DFT results

Formula & Space group & Functional & Computed Eg [eV] \\
\hline
tetragonal KIr2GaSi & I4mm, #107 & DFT-PBE & 0.00 \\